iodine incorporated at one Si lattice site 0.6 Å beneath the Si-terminated (111) surface of TiSi2 (C54), unit cell with a < b < c, I leaves the site during geometry optimization
functional: rev-vdW-DF2
remark: the clean surface is partly reconstructed
I z-coordinate relative to the top atoms of the clean slab (positive towards vacuum): 0.62 Å
I offset from the lattice site: 1.52 Å
closest iodine–titanium contact distance: 2.84 Å
closest iodine–silicon contact distance: 3.22 Å
Bader charge of the iodine atom: -0.52 e
largest atomic displacement in the host lattice: 0.28 Å